With r²SCAN, we obtain for BaTb2Rh3Ir3 (P-3m1) a calculated density of 13.34 g/cm³, an E$_{hull}$ (compound itself excluded from the hull) of 44 meV per atom and a density of states at the Fermi level of 0.87 per eV per atom.
Calculations on CoPd$_2$Sn$_3$Te$_3$ (Pca2$_1$) with r²SCAN yield a calculated density of 8.20 g/cm³, an E$_{hull}$ (compound itself excluded from the hull) of 48 meV per atom, an E$_{coh}$ of 3.59 eV per atom and a density of states at the Fermi level of 0.29 per eV per atom.
With r²SCAN, we obtain for Cu$_2$CdO$_4$ (I4$_1$/a) a calculated density of 6.75 g/cm³, an E$_{hull}$ (compound itself excluded from the hull) of -65 meV per atom and an E$_{coh}$ of 3.76 eV per atom.
Calculations on Ba$_{13}$Hg$_2$Te$_{13}$ (I4/mmm) with r2SCAN+rVV10 yield a calculated density of 5.44 g/cm³, an E$_{hull}$ (compound itself excluded from the hull) of 25 meV per atom and an E$_{coh}$ of 4.17 eV per atom.
Calculations on Bi24V2O41 (P222) with r²SCAN yield a calculated density of 8.81 g/cm³, an E$_{hull}$ (compound itself excluded from the hull) of -9 meV per atom and an E$_{coh}$ of 4.14 eV per atom.
Calculations on MgAu$_2$Ga (P6$_3$/mmc) with r²SCAN yield a calculated density of 11.20 g/cm³, an E$_{hull}$ (compound itself excluded from the hull) of -21 meV per atom, an E$_{coh}$ of 3.29 eV per atom and a density of states at the Fermi level of 0.21 per eV per atom.
With r2SCAN+rVV10, we obtain for Ba11Hf5S23 (P-1) a calculated density of 4.86 g/cm³, an E$_{hull}$ (compound itself excluded from the hull) of 28 meV per atom and an E$_{coh}$ of 5.44 eV per atom.
With r2SCAN+D4, we obtain for 1T-CrTe2 (P-3m1) a calculated density of 6.52 g/cm³, an E$_{hull}$ (compound itself excluded from the hull) of 21 meV per atom and a density of states at the Fermi level of 0.43 per eV per atom.
Calculations on YGaS$_2$ (R$\bar{3}$m) with r²SCAN yield a calculated density of 3.86 g/cm³, an E$_{hull}$ (compound itself excluded from the hull) of 176 meV per atom and an E$_{coh}$ of 4.74 eV per atom.
With r2SCAN+rVV10, we obtain for SrMnGe (P4/nmm) a calculated density of 4.44 g/cm³, an E$_{coh}$ of 3.34 eV per atom and a density of states at the Fermi level of 0.704 per eV per atom.
Experimentally, MoO3 (Pnma) has a density of 4.69 g/cm³ (298 K). Calculations on MoO3 (P213) with r2SCAN+U yield a calculated density of 3.47 g/cm³ and an E$_{hull}$ (compound itself excluded from the hull) of 28 meV per atom.
In experiments on CoTe (B8, P63/mmc), the density is 8.77 g/cm³. Calculations on CoTe (P4/nmm) with DFT-LDA yield a calculated density of 7.93 g/cm³, an E$_{hull}$ (compound itself excluded from the hull) of 79 meV per atom and a density of states at the Fermi level of 0.84 per eV per atom.
When HgTe (F-43m) is measured, the cohesive energy is 71.7 kcal/mol. When HgTe (zincblende, F-43m) is measured, the density is 8.07 g/cm³. With r2SCAN+rVV10, we obtain for HgTe (P21/m) (no spin) a calculated density of 7.97 g/cm³, an E$_{coh}$ of 1.72 eV per atom and a density of states at the Fermi level of 0.004 per eV per atom.
Experimentally, ThMo2O8 (β (orthorhombic, low-temperature), Pbca) has a density of 5.01 g/cm³. With r²SCAN, we obtain for ThMo2O8 (P4/mcc) a calculated density of 4.48 g/cm³, an E$_{hull}$ (compound itself excluded from the hull) of 12 meV per atom and an E$_{coh}$ of 6.33 eV per atom.
With r2SCAN+rVV10, we obtain for CsSi (P$\bar{4}$3n) a calculated density of 3.52 g/cm³, an E$_{hull}$ (compound itself excluded from the hull) of -187 meV per atom and an E$_{coh}$ of 2.99 eV per atom.
Calculations on Hg$_7$Be$_8$SnTe$_{16}$ (P$\bar{4}$) with r2SCAN+rVV10 yield a calculated density of 6.70 g/cm³, an E$_{hull}$ (compound itself excluded from the hull) of 54 meV per atom, an E$_{coh}$ of 2.76 eV per atom and a density of states at the Fermi level of 0.04 per eV per atom.